Within r2SCAN, MnRh2Ga in Fm-3m is found to have a density of states within about 0.4 eV of the Fermi level of 0.590 states/eV per atom, a spin polarisation near the Fermi level of 59.43 % and a largest spin moment on one atom of 3.856 μB.

Within MS0, monoclinic Cu2HgS3SeSi in Cm is found to have an electron effective mass of 0.16 electron masses.

Within HSE06, VMoRu in P4/nmm is found to have a theoretical band gap of 0.00 eV.

Within r2SCAN, the (1 1 0) facet of tetragonal Mg3Ni4Ti in P4/mmm (4.2 Å thick film) is found to have a work function of 3.62 eV.

The (0 1 0) facet of monoclinic Ca2LaO6Ta in C2/m (11.7 Å thick film) was studied in r2SCAN+D3(BJ)-ATM, where its ionization energy equals 5.60 eV.

A neutral vacancy on the S sublattice (site 1 of 3) in triclinic ordered PbS0.625Se0.375 in P-1 (32-atom supercell, referenced to the pure elements) was studied in SevenNet-0 (machine-learned potential), where its formation energy equals 1.34 eV.

Within HSE06, Mg substituting for Li in Na2LiRhH6 in Fm-3m (1 in 4) (remark: doubtful: it includes the strain energy of another functional's geometry) is found to have a substitution energy of 1.48 eV.

Within r2SCAN, a neutral Pd vacancy in Ta3Pd in Pm-3n (32-atom cell, Pd-rich) is found to have a formation energy of 4.10 eV.

Re on the Ta site in tetragonal MoNTa in P4/nmm (1/8 substitution) was studied in optB88-vdW (remark: doubtful: it includes the strain energy of another functional's geometry), where its substitution energy equals 3.35 eV.

Ba2Sr2S3O in I4/mmm was studied in SG4, where its bulk modulus equals 52 GPa.

monoclinic ordered Cd0.25Zn0.75S0.5Te0.5 in Cm was studied in HSE06, where its theoretical widest gap near the Fermi level equals 0.948 eV and its theoretical gap between filled and empty levels equals 0.948 eV.

The (11-20) surface of InAl3N2As2 in P3m1 (3.6 Å film) was studied in PBEsol, where its surface energy equals 0.43 J/m².

LaGe in P21/m was studied in HSE06, where its theoretical band gap equals 0.00 eV. Experimentally, LaGe (Pnma) has a band gap of 0 eV (metallic, no gap).

Br on the S site (site 1 of 8) in trigonal HfS8SnZr2 in P3m1 (1/24 substitution) was studied in HSE06+D3(BJ) (remark: doubtful: it includes the strain energy of another functional's geometry), where its substitution energy equals 0.48 eV.

The (0001) facet of trigonal CoCu2Ni2 in P-3m1 (10.2 Å thick film) was studied in PBEsol, where its work function equals 5.00 eV.

La2PtN2 in I4/mmm was studied in HSE06, where its theoretical smallest direct gap equals 0.180 eV.